Calculated properties

Calculations on the recoil ejection of O from the surface of bare anatase TiO2(101) (topmost O, bonded to 2 Ti atoms of the slab, initial velocity along the outward normal, 1.16 nm² supercell, T = 0 K) with r²SCAN molecular dynamics (remark: not checked against measurements; from the kinematics of one elastic head-on hit from behind, so not a sputtering threshold) yield a minimum He ion energy to give the threshold recoil of 15.1 eV, a minimum Ne ion energy to give the threshold recoil of 9.82 eV, a minimum Ar ion energy to give the threshold recoil of 11.9 eV, a minimum Kr ion energy to give the threshold recoil of 18.0 eV, a minimum Xe ion energy to give the threshold recoil of 25.0 eV and a minimum electron energy to give the threshold recoil of 66.3 keV.
With r²SCAN+rVV10, we obtain for one rhenium atom on an unsupported 1T-phase HfS<sub>2</sub> monolayer with one sulfur vacancy on the upper side (at the top of the penetration barrier) a height above the sheet's mid-plane of 0.03 Å, a Bader charge of Re of -0.33 e, a Hirshfeld moment of Re of 0.44 μB, a net spin moment of 1 μB, a shortest Re-Hf distance of 2.40 Å and a shortest Re-S distance of 2.42 Å.
With RPBE on r²SCAN geometries, we obtain for Fe hopping between interstitial positions in trimolybdenum silicide in Pm-3n a magnetic moment of Fe (at the transition state) of 0 μB.
With RPBE//r²SCAN+rVV10, we obtain for the reaction Hf* + 4 F* + Ga(NMe2)3(g) → Hf vacancy + HfF3(NMe2)(g) + GaF(NMe2)2(g) at a top Hf atom (originally bonded to 6 F) on HfF4(-111) (1.78 nm² cell) (remark: r2SCAN+rVV10 missed its lab check on which materials etch) an overall reaction energy per atom removed of 1.42 eV.
With transition-state theory on ωB97M-V//r²SCAN+rVV10, we obtain for the reaction AsH2C(CH3)3(g) + CH3* → AsHC(CH3)3* + CH4(g) (exchange with a surface group; the molecule's H atom bonds to the surface group's C atom, and the rest of the molecule stays on the surface) at a surface Ga atom on otherwise clean GaAs(110) surface (adjacent As-H group, surface supercell of 1.35 nm²) (remark: not checked against measurements) a log10 of the rate constant of crossing the barrier in s⁻¹ (from the adsorbed state, 400 °C) of 1.7, a log10 of the rate constant of crossing the barrier in s⁻¹ (from the adsorbed state, 550 °C) of 3.7 and a log10 of the rate constant of crossing the barrier in s⁻¹ (from the adsorbed state, 700 °C) of 5.0.
With r²SCAN on HSE06 geometries, we obtain for C on O's site next to Si on Hf's site in HfO2 in Pca21 (charge +1, spin 1/2, on the O site with 4 Hf at a mean 2.18 Å, about C1 symmetry, nucleus: Hf with 7 O at 2.03 to 2.27 Å, 3.47 Å from the atom with the most spin) (remark: the electron may be partly the host's own; the isotropic part lacks core polarization) an isotropic ¹⁷⁷Hf hyperfine coupling a of 15.0 MHz and an axial ¹⁷⁷Hf hyperfine coupling b (A∥ = a + 2b) of 1.10 MHz.
Calculations on a Se atom (bonded to 2 H, and to Ir of the surface) of intact adsorbed H2Se on clean Ir(111) (adsorption density 0.98 nm⁻²) with r²SCAN ΔSCF on r²SCAN+rVV10 geometries (remark: not checked against measurements; at best metastable, as a reacted form is lower) yield a core-level Se 3d5/2 binding-energy shift (relative to Se bonded to 2 H in gaseous H2Se, after adding the adsorbate-free surface's work function) of -0.72 eV, an initial-state part of the Se 3d5/2 shift (relative to Se bonded to 2 H in gaseous H2Se, after adding the adsorbate-free surface's work function) of 2.65 eV and a final-state (screening) part of the Se 3d5/2 shift (relative to Se bonded to 2 H in gaseous H2Se, after adding the adsorbate-free surface's work function) of -3.37 eV.
With PBEsol ΔSCF on r²SCAN+rVV10 geometries, we obtain for a C atom (in C2H5Zn; bonded to 2 H, C and Zn) of reacted ZnEt2 (split into C2H6OZn (with OH from the slab, on O) and C2H5 (on Ge)) on (OH + H)/Ge(100)-(2×1) (one pair per dimer, all OH on one side of the row) (adsorption density 0.78 nm⁻²) (remark: its lab check passed, but had no case like this; other products may be lower) a core-level C 1s binding energy (from the vacuum level of the adsorbate-free surface, calibrated to one measured line) of 288.50 eV.
With ωB97M-V/C-PCM//B3LYP-D4, we obtain for the aqueous cleavage of the B-O bond of BF2-OSi(OH)3 (a cluster model of borosilicate glass) by H3PO4 with H3O⁺ (3 further explicit waters, etchant at 1 mol/L, its parts already together, associative path) (remark: this method missed its lab check) a Gibbs energy barrier at 25 °C (largest rise from the reactants or any minimum reached first) of 47.4 kJ/mol and a log10 of the Eyring rate per bond in s⁻¹ (25 °C, 1 mol/L of preassociated etchant) of 4.5.
Calculations on the reactant complex of the gas-phase abstraction CoH(PF3)4 + CH3 → Co(PF3)4 + CH4 (doublet) with ωB97M-V//ωB97X-D3(BJ) (remark: not checked against measurements) yield an enthalpy at 298 K relative to the separated reactants of -6.7 kJ/mol.
With r²SCAN+rVV10, we obtain for a gain peak (mostly the antisymmetric deformation of CH3 bonded to Si) in the infrared difference spectrum (after less before, reacting groups only, field normal to the surface, 20 cm-1 line width) of the step O-H* + SiMe3(NMe2) → O-SiMe3* + HNMe2 on α-quartz SiO<sub>2</sub>(0001) (9.7 geminal silanols nm⁻²) (supercell cross-section 1.4 nm²) (remark: such values missed their lab check in r2SCAN+rVV10; the product may have lower forms) a harmonic wavenumber of 1458 cm-1.
With RPBE on rescaled r²SCAN geometries, we obtain for a self-supporting film (orientation (010), thickness 1.16 nm) of Cu<sub>3</sub>Al in Pmmn (a shorter than b, 9 atomic layers, Al/Cu-terminated on both faces) a density of states at the Fermi level of 0.283 states/(eV atom).
With HSE06, we obtain for an added N atom (bonded to 1 In at 2.07 Å and 3 Hf at 2.12 to 2.25 Å; 1.5 Å into the amorphous HfO2 from the interface) at an O vacancy with 2 N in place of 2 O beside it (charge +3; spin moment 1 μB; 1.0 Å into the amorphous In2O3 from the interface) in a stack of amorphous HfO<sub>2</sub> on an amorphous In<sub>2</sub>O<sub>3</sub> substrate (remark: one small model of the interface; includes a wider rearrangement of the stack; an unsure alignment; atoms move off their sites; the defect has rebonded away from its first site) an intrinsic-atomic-orbital (IAO) charge of N (ground state) of -0.96 e.
With HSE06-D3(BJ)//r²SCAN+rVV10, we obtain for the ligand transfer F* + TiCl4 → Cl* + TiFCl3, which hands Cl to a top Al atom (originally bonded to 3 O and 3 F; already with 1 Cl in place of as many F) on fluorinated α-Al2O3(0001), with 15.3 F per nm² (1.37 nm² cell) (remark: not checked against measurements; a surface atom is also pulled from its site; the product has a lower form) a reaction energy (from the separated reactants to the separated products) of 2.24 eV and a desorption energy of the gaseous product of 0.74 eV.
With r2SCAN, we obtain for a Ga atom (bonded to 5 O; 3.07 Å from the defect) at an O vacancy (charge +2; the missing O was bonded to 3 In and 1 Ga; nearest metals In at 2.2 Å, In at 2.3 Å, In at 2.5 Å, Ga at 2.6 Å and Ga at 3.1 Å) in amorphous In-Ga-Zn oxide (In:Ga:Zn = 2:1:3) (remark: not checked against measurements; a learned potential made the glass; without the cell's charged background, about 0.2 eV higher per unit of positive charge; with the core hole its sign may differ) an initial-state Ga 1s binding-energy shift (relative to its element's mean in the defect-free film) of -0.28 eV and an initial-state Ga 1s binding-energy shift (relative to the same atom without the defect) of -0.06 eV.
Calculations on a surface Ta atom (bonded to 5 O, and to N of the adsorbate; 3.7 Å below the adsorbate-free surface's top heavy atom) beside the adsorbed product of the step O-Ti(NMe2)3* + H2O → O-Ti(NMe2)2(OH)* + HNMe2 (earlier: Ti(NMe2)4 binds at O-H and loses NMe2 as HNMe2) on amorphous Ta2O5 with 4.7 OH per nm² (coverage 0.79 per nm²) with r²SCAN ΔSCF on r²SCAN+rVV10 geometries (remark: its lab check passed, but had no case like this; one small patch, and a learned potential made the glass; the surface is metastable, as it has a lower form; the product may have lower forms; less sure for a transition metal in a compound) yield a core-level Ta 4f7/2 binding-energy shift (relative to the substrate's own line) of -0.36 eV, an initial-state part of the Ta 4f7/2 shift (relative to the substrate's own line) of -0.23 eV and a final-state (screening) part of the Ta 4f7/2 shift (relative to the substrate's own line) of -0.13 eV.
Calculations on an In atom (with a share of the trapped electrons; neighbours O at 2.11, 2.25 and 2.30 Å; nearest metal Zn at 2.88 Å; 2.44 Å from the defect) at interstitial H (charge -1; as a hydroxyl; nearest metals Zn at 2.3 Å, In at 2.4 Å, Zn at 2.5 Å, Zn at 2.6 Å and In at 3.1 Å) in amorphous In-Zn oxide (In:Zn = 1:2) with LAK on r²SCAN geometries (remark: such values missed their lab check, which had only other elements; a learned potential made the glass; it may ionize in a larger cell; metals trap two of the electrons, and in HSE06 such forms are almost never as stable as charge +1; includes a lasting rearrangement of the glass) yield a quadrupole coupling C_Q of ¹¹⁵In of -281 MHz and a field-gradient asymmetry η of 0.53.
With binary-encounter-Bethe (BEB) theory on G0W0 levels//ωB97X-D3(BJ), we obtain for gaseous SH(NMe2) (name: (dimethylamido)hydridosulfur) (remark: not checked against measurements) a total electron-impact ionization cross section at 70 eV of 12.6 Å², a total electron-impact ionization cross section at 100 eV of 12.1 Å², a total electron-impact ionization cross section at 200 eV of 9.44 Å², a total electron-impact ionization cross section at 500 eV of 5.46 Å² and a total electron-impact ionization cross section at 1000 eV of 3.29 Å².
Calculations on F on O's site next to Hf on Y's site in cubic Y2O3 in Ia-3 (charge -2, spin 1, on the Y site with 6 O at a mean 2.28 Å, about C1 symmetry, nucleus: Y with 6 O at 2.23 to 2.39 Å, 3.8 Å from the atom with the most spin) with HSE06 (remark: hardly checked against measurements for such a metal; the orbital term is left out, and may be large; the isotropic part lacks core polarization) yield a principal ⁸⁹Y hyperfine value (smallest in size) of -9.80 MHz, a principal ⁸⁹Y hyperfine value (middle in size) of -10.3 MHz and a principal ⁸⁹Y hyperfine value (largest in size) of -14.4 MHz.
Calculations on gaseous BMe2(OCH2CF3) (name: dimethyl(2,2,2-trifluoroethoxy)borane) with binary-encounter-Bethe (BEB) theory on G0W0 levels//ωB97X-D3(BJ) (remark: not checked against measurements) yield an electron-impact ionization rate coefficient (Maxwellian electrons, kT = 2 eV) of 1.3e-16 m³/s, an electron-impact ionization rate coefficient (Maxwellian electrons, kT = 3 eV) of 1.5e-15 m³/s, an electron-impact ionization rate coefficient (Maxwellian electrons, kT = 5 eV) of 1.4e-14 m³/s and an electron-impact ionization rate coefficient (Maxwellian electrons, kT = 10 eV) of 8.9e-14 m³/s.
With r²SCAN molecular dynamics, we obtain for a recoiling Ga atom in GaN in P63mc (wurtzite structure, bonded to 4 N, 192-atom cell at 0 K, kicked about 3° off [11-20], 33° from pointing at a bonded neighbour, on a line that passes 0.2 Å from the Ga atom 3.2 Å ahead) (remark: the pseudopotentials are a few % off in the closest collision) a greatest kinetic energy of any other atom (after a recoil of 67.5 eV) of 30.9 eV and a greatest kinetic energy of any other atom (after a recoil of 74 eV) of 35.2 eV.
With r²SCAN+rVV10, we obtain for the reaction ZnEt* → Zn* + Et* (further dissociation; following ZnEt2 → ZnEt* + Et*; the grafted Zn is bonded to three W of the surface) on clean W(110) (periodic surface cell, 1.13 nm²) (remark: the saddle may be that of another motion) a zero-point correction to the activation barrier of -0.04 eV.
With r²SCAN molecular dynamics, we obtain for the recoil ejection of F from the surface of fluorinated rutile SnO2(110), with 4.7 terminal F and 4.7 bridging F per nm² (outermost F atom with 1 F-Sn bond to the surface, 4.687 eV recoil along the outward surface normal, 1.29 nm² cell, 0 K, single trajectory) a gain in potential energy (at 8.31 fs) of 1.53 eV, a gain in potential energy (at 19.38 fs) of 3.11 eV, a gain in potential energy (at 35.59 fs) of 3.84 eV and a gain in potential energy (at 56.59 fs) of 4.10 eV.
With PBEsol on r²SCAN geometries, we obtain for K migration by the vacancy mechanism in Ti3SiC2 in P63/mmc (on Si's site, paired with a vacancy of Si) (remark: not checked against measurements; activation energies built on it missed their lab check) a migration barrier (within the (001) plane) of 0.92 eV and a top of the highest hop in which the guest moves (above the lowest guest-vacancy pair) of 0.46 eV.
Calculations on an O atom (bonded to 2 Ga and 1 Zn; 3.08 Å from the defect) at an O vacancy (charge 0; the missing O was bonded to 1 Ga and 2 Zn; nearest metals Ga at 1.5 Å, Zn at 1.5 Å, Zn at 2.1 Å, Ga at 3.2 Å and Zn at 3.4 Å) in gallium zinc oxide (amorphous, 1 Ga per 2 Zn) with HSE06 on r²SCAN geometries (remark: such values missed their lab check; a learned potential made the glass) yield a quadrupole coupling C_Q of ¹⁷O of 5.73 MHz.
With HSE06 on r²SCAN geometries, we obtain for bulk InN (P63mc) in which sulfur occupies 6.25% of the nitrogen positions (impurity density 2.0×10²¹ cm⁻³) (periodic dopants in charge state q = 0, undoped lattice parameters from r2SCAN, w/o SOC) (remark: this method missed its lab check) a Fermi level above the valence band edge of 2.688 eV, a rise of the absorption edge of 2.308 eV, an optical effective mass of the electrons of 0.516 m_e and a unscreened plasma energy of 2.32 eV.
Calculations on the reaction Al(N(CH3)2)2(acac)* → Al(N(CH3)2)(acac)* + N(CH3)2* on Al-terminated Ni2Al3(10-11) (acac: acetylacetonate) with harmonic transition-state theory on rev-vdW-DF2 (remark: this method missed its lab check on barriers) yield a log10 of the forward rate constant in s⁻¹ (200 °C) of 8.3, a log10 of the forward rate constant in s⁻¹ (300 °C) of 9.2, a log10 of the forward rate constant in s⁻¹ (400 °C) of 9.8, a log10 of the backward rate constant in s⁻¹ (300 °C, per site at unit coverages) of 7.1 and a log10 of the reaction probability per collision from the gas (300 °C) of 0.0.
With rev-vdW-DF2, we obtain for NH<sub>2</sub> adsorbed on (110)-oriented, Al/Co-terminated CoAl after prior adsorption of 6.6 AlCl per nm² (cell cross-section 0.91 nm^2) a shortest bond from adsorbate N to surface Al of 1.95 Å, a shortest bond from adsorbate N to surface Co of 2.00 Å and a N-H bond length within the adsorbate of 1.02 Å.
Calculations on outward diffusion of O at the Si/Ti-terminated C54-TiSi2(131) surface (axes a < b < c, 1.4 O atoms/nm², from its most stable site up to 2.15 Å deep to that on the surface) with rev-vdW-DF2 + harmonic transition-state theory (remark: not checked against measurements; run without spin, though it may be magnetic) yield a log10 of the rate constant in s⁻¹ (200 °C) of 11.5, a log10 of the rate constant in s⁻¹ (300 °C) of 11.7 and a log10 of the rate constant in s⁻¹ (400 °C) of 11.9.
With HSE06//r²SCAN+rVV10, we obtain for Si(111), with one F on each top Si atom, after adsorbing 3.5 F per nm² (1.15 nm² cell) (remark: a rebuilt layer, which a real surface needn't reach; r2SCAN+rVV10 missed its lab check on level shifts) a highest occupied level of the slab's upper half (relative to vacuum) of -6.95 eV and a lowest unoccupied level of the slab's upper half (relative to vacuum) of -5.21 eV.
Calculations on Mg-site Nb in rock-salt magnesium oxide (spin state with total moment 0 μB for defect charge +3 and 1 μB for defect charge +2) with DD-r²SCAN (remark: the carrier changes its orbital on the way; such barriers missed their lab check, and real ones can be far lower) yield a classical capture barrier from the configuration-coordinate curves (hole capture at charge +2) of 0.96 eV and a Marcus capture barrier (hole capture at charge +2) of 0.88 eV.
With r2SCAN, we obtain for In-site Si next to Ga-site Be in CuAu-type InGaAs<sub>2</sub> (In and Ga in alternate (001) planes (the real alloy is mostly random), charge 0, C1 symmetry, local vibrational mode: the 3rd highest of 6, shared by the defect's Be and Si) a harmonic wavenumber of 372 cm-1, a harmonic wavenumber (64-site cell, one k-point) of 365 cm-1 and a harmonic wavenumber (³⁰Si in place of ²⁸Si at the defect's Si) of 370 cm-1.